We ran r2SCAN+rVV10 on a tetragonal P42/nmc Hf0.5Zr0.5O2 (100) film sandwiched between Ru(0001) electrodes under short-circuit conditions (8 cation planes thick, ordered alloy, clamped to the polar phase's lattice, pseudocubic indices, fourfold axis in the plane along the polar phase's long axis, hcp Ru strained to fit the film, abrupt single-domain model) (remark: the same calculation in HSE06 missed its lab check; the electrode is strained by up to 5.9%) and found that its Schottky barrier for electrons, averaged over the two electrodes is 1.89 eV and its two-interface average hole barrier Φ_h is 2.96 eV.
When the TiN/o-Hf0.5Zr0.5O2/TiN stack in short circuit ((001)-oriented Pca2_1 film, Ti-terminated (111) electrodes) (8 cation planes thick, ordered alloy, rock-salt TiN strained to fit the film, abrupt single-domain model, polarization counted from cubic fluorite, with Nb in place of the metal of the electrode's first plane at its top interface, polarized toward the top interface) is calculated with TASK on r2SCAN+rVV10 geometries (remark: the same calculation in HSE06 missed its lab check), the E_C − E_F at the interface that the polarisation points away from is 1.27 eV, the Schottky barrier for electrons Φ_Bn (P toward the contact) is 2.16 eV, the hole Schottky barrier height with polarization pointing away from the interface is 4.08 eV and the p-type Schottky barrier with polarisation pointing towards the interface is 3.19 eV.
When a shorted capacitor of wurtzite Al0.67Sc0.33N (0001) between Mo(110) electrodes (8 cation planes thick, ordered alloy with zigzag chains of the rarer cation, bcc Mo strained to fit the film, single domain, with In in place of all the outermost cations at its top interface, polarized away from the top interface) is calculated with PBEsol on r2SCAN+rVV10 geometries (remark: the same calculation in HSE06 missed its lab check; an interface reacted), the E_C − E_F at the interface that the polarisation points away from is 1.18 eV, the Schottky barrier for electrons Φ_Bn (P toward the contact) is 1.09 eV, the hole Schottky barrier height with polarization pointing away from the interface is 1.53 eV and the p-type Schottky barrier with polarisation pointing towards the interface is 1.62 eV.
When ferroelectric orthorhombic (Pca2_1) Hf0.5Zr0.5O2(001) sandwiched between RuAl(110) electrodes under short-circuit conditions (8 cation planes thick, ordered alloy, CsCl-type RuAl strained to fit the film, abrupt single-domain model, polarization counted from cubic fluorite, with 1/2 O added for each outermost cation at its top interface, polarized away from the top interface) is calculated with HSE06 band edges on the r2SCAN+rVV10 line-up (remark: this method missed its lab check), the E_C − E_F at the interface that the polarisation points away from is 2.08 eV, the Schottky barrier for electrons Φ_Bn (P toward the contact) is 2.11 eV, the hole Schottky barrier height with polarization pointing away from the interface is 3.70 eV and the p-type Schottky barrier with polarisation pointing towards the interface is 3.66 eV.